Calculations on In2CuTiS4 (space group Amm2) with DFT (PBEsol) yield a mass per unit volume of 4.290 g/cm^3, a mean nearest-neighbor separation of 2.373 Å, an a-axis lattice constant of 3.840 Å, a lattice parameter b of 7.427 Å, a lattice parameter c of 12.74 Å and a ⟨d⟩ from the Ti site to its 4 NNs of 2.268 Å.
Calculations on NaAlCr2O8 (space group C2/m) with HSE06 hybrid DFT yield a mass per unit volume of 2.974 g/cm^3, a mean nearest-neighbor separation of 1.715 Å, an a-axis lattice constant of 8.519 Å, a lattice parameter b of 5.363 Å, a lattice parameter c of 6.891 Å and a lattice angle β of the conventional cell of 90.37 deg.
With r2SCAN meta-GGA, we obtain for Ir4Mn (space group R-3m) (remark: not the ground state) a mass per unit volume of 19.24 g/cm^3, a mean nearest-neighbor separation of 2.668 Å, an a-axis lattice constant of 2.740 Å, a lattice parameter c of 32.80 Å and a ⟨d⟩ from the Mn site to its 12 NNs of 2.691 Å.
With r2SCAN meta-GGA, we obtain for Nb7Rh6 (space group R-3m) a mass per unit volume of 10.03 g/cm^3, a mean nearest-neighbor separation of 2.627 Å, an a-axis lattice constant of 5.235 Å, a lattice parameter c of 26.53 Å and a mean first-shell distance at the Nb site of 2.955 Å.
Calculations on Au3Pd7 (space group C2/m) with r2SCAN meta-GGA yield a mass per unit volume of 14.15 g/cm^3, a mean nearest-neighbor separation of 2.791 Å, an a-axis lattice constant of 14.38 Å, a lattice parameter b of 3.958 Å, a lattice parameter c of 5.613 Å and a lattice angle β of the conventional cell of 101.1 deg.
With r2SCAN+rVV10, we obtain for antimony triiodide (SbI3) (space group C2/m) a mass per unit volume of 5.037 g/cm^3, a mean nearest-neighbor separation of 3.025 Å, an a-axis lattice constant of 7.411 Å, a lattice parameter b of 12.85 Å, a lattice parameter c of 7.379 Å and a lattice angle β of the conventional cell of 109.4 deg. Experimentally, SbI3 (trigonal, R-3) has a density of 4.921 g/cm³.
With r2SCAN meta-GGA, we obtain for Sr2RuMnO6 (space group P4/mbm) a mass per unit volume of 6.037 g/cm^3, a mean nearest-neighbor separation of 2.085 Å, an a-axis lattice constant of 5.458 Å and a lattice parameter c of 7.891 Å.
With HSE06 hybrid DFT, we obtain for K3NbO2SeS (space group Cmm2) a mass per unit volume of 2.521 g/cm^3, a mean nearest-neighbor separation of 2.315 Å, an a-axis lattice constant of 9.449 Å, a lattice parameter b of 10.51 Å and a lattice parameter c of 9.374 Å.